formula	case	method	remark	⁵³Cr quadrupolar coupling constant CQ [MHz]	nuclear quadrupole coupling asymmetry η
MgO	chromium incorporated on the magnesium sublattice, charge +2, spin 1, about C2h symmetry, nucleus: Cr with 6 O at 1.92 to 1.99 Å, part of the defect and with the most spin	DFT-HSE06	not checked against measurements	33.5	0.02